crystal & case & method & remark & result \\
\hline
reaction Ru(C2H5)(Cp)* → Ru(C2H5)* + (Cp)* on Ru(10-11) & - & harmonic transition-state theory on optB88-vdW//rev-vdW-DF2 & the same calculation in rev-vdW-DF2 missed its lab check on barriers; an adsorbate's ring lies on the surface, and has nearly left its metal; the barrier may be too low, as DFT didn't follow the whole path & log10 of the forward rate constant in s⁻¹ (200 °C) 11.1; log10 of the forward rate constant in s⁻¹ (300 °C) 11.4; log10 of the forward rate constant in s⁻¹ (400 °C) 11.6 \\
reaction Al(CH3CH(CH2)CH3)(Me-amd)* → Al(CH3CH(CH2)CH3)* + Me-amd* on Al-terminated Ni2Al3(10-11) & Me-amd: N,N'-dimethylacetamidinate & harmonic transition-state theory on r2SCAN+rVV10//rev-vdW-DF2 & the same calculation in rev-vdW-DF2 missed its lab check on barriers; DFT didn't follow the whole path & log10 of the forward rate constant in s⁻¹ (200 °C) 3.8; log10 of the forward rate constant in s⁻¹ (300 °C) 5.6; log10 of the forward rate constant in s⁻¹ (400 °C) 6.9; log10 of the backward rate constant in s⁻¹ (300 °C, per site at unit coverages) 3.9 \\
SiH2I2* → SiHI2* + H* on Ru/Si-terminated CsCl-type RuSi(110) with 12.3 O/nm² preadsorbed & 0.97 nm² cell & harmonic transition-state theory on optB88-vdW//rev-vdW-DF2 & the same calculation in rev-vdW-DF2 missed its lab check on clean surfaces' barriers; the surface itself rearranges; the layer rearranges into a lower form than its reference; it may split as it lands; the layer has a lower arrangement that the search missed; counts from the reactant's rearranged layer; the search may have missed a lower arrangement of the layer; may include a further rebuilding of the surface & log10 of the forward rate constant in s⁻¹ (200 °C) 2.5; log10 of the forward rate constant in s⁻¹ (300 °C) 4.2; log10 of the forward rate constant in s⁻¹ (400 °C) 5.4 \\
bond scission in CH3OH* to give CH3* and OH* on Mo(110) with a pre-existing CO adlayer of density 12.5 nm⁻² & 1.12 nm² cell & harmonic transition-state theory on RPBE//rev-vdW-DF2 & the reactant is unbound in this method, so this means little & log10 of the forward rate constant in s⁻¹ (200 °C) -2.4; log10 of the forward rate constant in s⁻¹ (300 °C) 0.3; log10 of the forward rate constant in s⁻¹ (400 °C) 2.2 \\
CH2CC(O)O* → CHCC(O)O* + H* on Ir(100) & - & harmonic transition-state theory on r2SCAN+rVV10//rev-vdW-DF2 & the same calculation in rev-vdW-DF2 missed its lab check on barriers & log10 of the forward rate constant in s⁻¹ (200 °C) 10.0; log10 of the forward rate constant in s⁻¹ (300 °C) 10.5; log10 of the forward rate constant in s⁻¹ (400 °C) 10.9; log10 of the backward rate constant in s⁻¹ (300 °C, per site at unit coverages) 7.4 \\
Al(CH3)2Cl* → Al(CH3)2* + Cl* over Al-terminated Al3Ta(110) in the presence of 3.6 N(CH3)2 per nm² & 1.4 nm² cell & harmonic transition-state theory on optB88-vdW//rev-vdW-DF2 & the same calculation in rev-vdW-DF2 missed its lab check on clean surfaces' barriers; the layer rearranges into a higher form than its reference, and a lower one may exist; may be too fast, as any rise to the separated fragments isn't counted & log10 of the forward rate constant in s⁻¹ (200 °C) 8.2; log10 of the forward rate constant in s⁻¹ (300 °C) 9.2; log10 of the forward rate constant in s⁻¹ (400 °C) 9.9; log10 of the reaction probability per collision from the gas (300 °C, if the layer doesn't block it) -4.7 \\
reaction HfI4* + Si* → HfI3* + SiI* on Si-terminated HfSi(210) (axes b < c < a) & - & harmonic transition-state theory on RPBE//rev-vdW-DF2 & - & log10 of the forward rate constant in s⁻¹ (200 °C, per site at unit coverages) 4.8; log10 of the forward rate constant in s⁻¹ (300 °C, per site at unit coverages) 6.1; log10 of the forward rate constant in s⁻¹ (400 °C, per site at unit coverages) 7.0; log10 of the backward rate constant in s⁻¹ (300 °C, per site at unit coverages) 8.3 \\
C-O bond scission in adsorbed CO to give C* + O* on Hf/N-terminated HfN(100) & - & harmonic transition-state theory on r2SCAN+rVV10//rev-vdW-DF2 & the same calculation in rev-vdW-DF2 missed its lab check on barriers; the barrier may be too low, as DFT didn't follow the whole path & log10 of the forward rate constant in s⁻¹ (200 °C) 5.5; log10 of the forward rate constant in s⁻¹ (300 °C) 6.5; log10 of the forward rate constant in s⁻¹ (400 °C) 7.2; log10 of the backward rate constant in s⁻¹ (300 °C, per site at unit coverages) 1.8; log10 of the reaction probability per collision from the gas (300 °C) 0.0 \\
Rh(hfac)(CO)2* → Rh(hfac)(CO)* + CO* on Rh(111) with 10.2 Si atoms nm⁻² preadsorbed & 1.57 nm² cell, hfac: hexafluoroacetylacetonate & harmonic transition-state theory on rev-vdW-DF2 & this method missed its lab check on clean surfaces' barriers; the surface itself rearranges; the barrier may be too high, as the path starts above the reactants' lowest state; may be too fast, as any rise to the separated fragments isn't counted & log10 of the forward rate constant in s⁻¹ (200 °C) 2.0; log10 of the forward rate constant in s⁻¹ (300 °C) 4.2; log10 of the forward rate constant in s⁻¹ (400 °C) 5.7 \\
the reaction Mo((CH3)3CN)(N(CH3)2)2* → Mo((CH3)3CN)(N(CH3)2)* + N(CH3)2* on Mo/N-terminated β-Mo2N(001) & - & harmonic transition-state theory on RPBE//rev-vdW-DF2 & the program warned about an electronic state; only an estimate, as no saddle converged & log10 of the forward rate constant in s⁻¹ (200 °C) 9.7; log10 of the forward rate constant in s⁻¹ (300 °C) 10.3; log10 of the forward rate constant in s⁻¹ (400 °C) 10.7; log10 of the backward rate constant in s⁻¹ (300 °C, per site at unit coverages) 5.4 \\
step Ni(c-CCHCHCHCH)(CH2CHCH2)(ad) → Ni(CH2CHCH2)(ad) + c-CCHCHCHCH(ad) at the Al/Ni-terminated (110) face of NiAl & - & harmonic transition-state theory on RPBE//rev-vdW-DF2 & an adsorbate's ring lies on the surface, and has nearly left its metal & log10 of the forward rate constant in s⁻¹ (200 °C) 7.3; log10 of the forward rate constant in s⁻¹ (300 °C) 8.4; log10 of the forward rate constant in s⁻¹ (400 °C) 9.2 \\
the reaction SiH2Cl2* → SiH2Cl* + Cl* on Si-terminated Mo3Si(110) precovered with 17.7 Mo per nm² & 1.35 nm² cell & harmonic transition-state theory on RPBE//rev-vdW-DF2 & an adsorbed state may be short-lived; it may split as it lands; may be too fast, as any rise to the separated fragments isn't counted; a reactant or product has no intact minimum; further bonds break past the saddle & log10 of the forward rate constant in s⁻¹ (200 °C) 12.4; log10 of the forward rate constant in s⁻¹ (300 °C) 12.5; log10 of the forward rate constant in s⁻¹ (400 °C) 12.5 \\
reaction ZrCp2Cl2* + Al(CH3)2* → ZrCp2Cl* + Al(CH3)2Cl* on Al-terminated D023-ZrAl3(110) & - & harmonic transition-state theory on optB88-vdW//rev-vdW-DF2 & the same calculation in rev-vdW-DF2 missed its lab check on barriers; only an estimate, as no saddle converged & log10 of the forward rate constant in s⁻¹ (200 °C, per site at unit coverages) 7.6; log10 of the forward rate constant in s⁻¹ (300 °C, per site at unit coverages) 8.5; log10 of the forward rate constant in s⁻¹ (400 °C, per site at unit coverages) 9.1; log10 of the backward rate constant in s⁻¹ (300 °C, per site at unit coverages) 4.1 \\
reaction AlH3(N(CH3)3)* → AlH3* + N(CH3)3* on Al-terminated Al3Ti(110) precovered with 7.1 CH3 per nm² & 1.4 nm² cell & harmonic transition-state theory on RPBE//rev-vdW-DF2 & an adsorbed state may be short-lived; the layer has a lower arrangement that the search missed; the search may have missed a lower arrangement of the layer; the layer is metastable; may be too fast, as any rise to the separated fragments isn't counted; the reactant is unbound in this method, so this means little & log10 of the forward rate constant in s⁻¹ (200 °C) 13.0; log10 of the forward rate constant in s⁻¹ (300 °C) 13.1; log10 of the forward rate constant in s⁻¹ (400 °C) 13.1 \\
reaction H2* → 2 H* on Si-terminated IrSi(011) (axes b < a < c) precovered with 7.6 Si per nm² & 1.57 nm² cell & harmonic transition-state theory on RPBE//rev-vdW-DF2 & - & log10 of the forward rate constant in s⁻¹ (200 °C) 5.8; log10 of the forward rate constant in s⁻¹ (300 °C) 6.4; log10 of the forward rate constant in s⁻¹ (400 °C) 6.9; log10 of the backward rate constant in s⁻¹ (300 °C, per site at unit coverages) 1.9; log10 of the reaction probability per collision from the gas (300 °C) -6.2 \\
dissociation of TiBr4* into TiBr3* and Br* on the Si-terminated C54 TiSi2(111) surface precovered with 5.9 I atoms/nm² & 1.36 nm² cell & harmonic transition-state theory on rev-vdW-DF2 & this method missed its lab check on clean surfaces' barriers; the layer has a lower arrangement that the search missed; the layer rearranges into a higher form than its reference, and a lower one may exist; only an estimate, as no saddle converged; may be too fast, as any rise to the separated fragments isn't counted & log10 of the forward rate constant in s⁻¹ (200 °C) 8.8; log10 of the forward rate constant in s⁻¹ (300 °C) 9.4; log10 of the forward rate constant in s⁻¹ (400 °C) 9.8 \\
reaction MoCl4* + Si* → MoCl3* + SiCl* on Si-terminated Mo5Si3(110) & - & harmonic transition-state theory on RPBE//rev-vdW-DF2 & a bond is so stretched that an adsorbate may be little more than its pieces; the barrier may be far too high, as the path may not begin at the reactant's lowest pose; the path may not begin at the reactant's pose & log10 of the forward rate constant in s⁻¹ (200 °C, per site at unit coverages) 5.5; log10 of the forward rate constant in s⁻¹ (300 °C, per site at unit coverages) 6.9; log10 of the forward rate constant in s⁻¹ (400 °C, per site at unit coverages) 7.9 \\
the reaction Al(iPr-amd)I* → Al(iPr-amd)* + I* on Al/Cu-terminated θ-CuAl2(101) & iPr-amd: N,N'-diisopropylacetamidinate & harmonic transition-state theory on rev-vdW-DF2 & this method missed its lab check on barriers & log10 of the forward rate constant in s⁻¹ (200 °C) 12.9; log10 of the forward rate constant in s⁻¹ (300 °C) 13.1; log10 of the forward rate constant in s⁻¹ (400 °C) 13.1; log10 of the backward rate constant in s⁻¹ (300 °C, per site at unit coverages) 12.5 \\
elementary step CH2N* → CH2* + N* at the Si/Ti-terminated (0001) surface of Ti5Si3 & - & harmonic transition-state theory on r2SCAN+rVV10//rev-vdW-DF2 & the same calculation in rev-vdW-DF2 missed its lab check on barriers; run without spin, with rev-vdW-DF2's change with spin added; the program warned about an electronic state & log10 of the forward rate constant in s⁻¹ (200 °C) 2.6; log10 of the forward rate constant in s⁻¹ (300 °C) 4.5; log10 of the forward rate constant in s⁻¹ (400 °C) 5.8 \\
Br transfer from adsorbed SiBr3Cl to the Mo/Si-terminated tetragonal MoSi2(110) surface to give SiBr2Cl* and Br* & - & harmonic transition-state theory on optB88-vdW//rev-vdW-DF2 & the same calculation in rev-vdW-DF2 missed its lab check on barriers; the barrier may be too low, as DFT didn't follow the whole path & log10 of the forward rate constant in s⁻¹ (200 °C) 10.0; log10 of the forward rate constant in s⁻¹ (300 °C) 10.5; log10 of the forward rate constant in s⁻¹ (400 °C) 10.8; log10 of the backward rate constant in s⁻¹ (300 °C, per site at unit coverages) 5.2; log10 of the reaction probability per collision from the gas (300 °C) 0.0 \\
the reaction CoF2* → CoF* + F* on Co/Si-terminated CoSi2(110) & - & harmonic transition-state theory on rev-vdW-DF2 & this method missed its lab check on barriers & log10 of the forward rate constant in s⁻¹ (200 °C) 8.5; log10 of the forward rate constant in s⁻¹ (300 °C) 9.4; log10 of the forward rate constant in s⁻¹ (400 °C) 10.0; log10 of the backward rate constant in s⁻¹ (300 °C, per site at unit coverages) -0.3 \\
the reaction AlH2(acac)* → AlH(acac)* + H* on Pt(111) & acac: acetylacetonate & harmonic transition-state theory on rev-vdW-DF2 & this method missed its lab check on barriers; the saddle is mainly another motion than the bond's breaking & log10 of the forward rate constant in s⁻¹ (200 °C) 11.9; log10 of the forward rate constant in s⁻¹ (300 °C) 12.0; log10 of the forward rate constant in s⁻¹ (400 °C) 12.0; log10 of the reaction probability per collision from the gas (300 °C) -4.0 \\
bond scission step SiH3CH3* → SiH2CH3* + H* on the Ni/Si-terminated (111) facet of NiSi at an initial coverage of 6.9 Cl* per nm² & 1.16 nm² cell & harmonic transition-state theory on RPBE//rev-vdW-DF2 & the saddle has no imaginary mode on a rigid slab; the surface itself rearranges; the reactant is unbound in this method, so this means little & log10 of the forward rate constant in s⁻¹ (200 °C) 7.8; log10 of the forward rate constant in s⁻¹ (300 °C) 8.5; log10 of the forward rate constant in s⁻¹ (400 °C) 9.0 \\
reaction CoH(PF3)4* → CoH(PF3)3* + PF3* on Co/Si-terminated CoSi(100) precovered with 2.6 PF3 per nm² & 1.56 nm² cell & harmonic transition-state theory on RPBE//rev-vdW-DF2 & an earlier saddle may be higher; may be too fast, as any rise to the separated fragments isn't counted; the reactant is unbound in this method, so this means little & log10 of the forward rate constant in s⁻¹ (200 °C) 5.1; log10 of the forward rate constant in s⁻¹ (300 °C) 6.4; log10 of the forward rate constant in s⁻¹ (400 °C) 7.3 \\
Al(C2H5)3I* → Al(C2H5)2I* + C2H5* on the Al/Cu-terminated η2-CuAl(001) surface, indexed with b < c < a & - & harmonic transition-state theory on rev-vdW-DF2 & this method missed its lab check on barriers & log10 of the forward rate constant in s⁻¹ (200 °C) 9.5; log10 of the forward rate constant in s⁻¹ (300 °C) 10.2; log10 of the forward rate constant in s⁻¹ (400 °C) 10.7; log10 of the backward rate constant in s⁻¹ (300 °C, per site at unit coverages) 3.0 \\
reaction SiH3N(CH3)2* → SiH2N(CH3)2* + H* on Si-terminated MnP-type RhSi(011) (axes b < a < c) precovered with 3.8 PF3 per nm² & 1.58 nm² cell & harmonic transition-state theory on r2SCAN+rVV10//rev-vdW-DF2 & the same calculation in rev-vdW-DF2 missed its lab check on clean surfaces' barriers; the layer rearranges into a higher form than its reference, and a lower one may exist; an adsorbed state may be short-lived; it may split as it lands; may be too fast, as any rise to the separated fragments isn't counted & log10 of the forward rate constant in s⁻¹ (200 °C) 12.8; log10 of the forward rate constant in s⁻¹ (300 °C) 12.9; log10 of the forward rate constant in s⁻¹ (400 °C) 12.9 \\
the reaction SiH2Cl2* → SiHCl2* + H* on Si-terminated tetragonal WSi2(112) precovered with 6.4 Br per nm² & 1.24 nm² cell & harmonic transition-state theory on RPBE//rev-vdW-DF2 & the surface itself rearranges; an adsorbed state may be short-lived; the layer has a lower arrangement that the search missed; the barrier may be too high, as the path starts above the reactants' lowest state; the layer rearranges into a higher form than its reference, and a lower one may exist; the reactant is unbound in this method, so this means little & log10 of the forward rate constant in s⁻¹ (200 °C) -12.5; log10 of the forward rate constant in s⁻¹ (300 °C) -8.2; log10 of the forward rate constant in s⁻¹ (400 °C) -5.2 \\
elementary step RuCl(CO)2* → Ru(CO)2* + Cl* at the Al/Ru-terminated (110) surface of RuAl & - & harmonic transition-state theory on optB88-vdW//rev-vdW-DF2 & the same calculation in rev-vdW-DF2 missed its lab check on barriers & log10 of the forward rate constant in s⁻¹ (200 °C) 8.4; log10 of the forward rate constant in s⁻¹ (300 °C) 9.1; log10 of the forward rate constant in s⁻¹ (400 °C) 9.6; log10 of the backward rate constant in s⁻¹ (300 °C, per site at unit coverages) 9.5 \\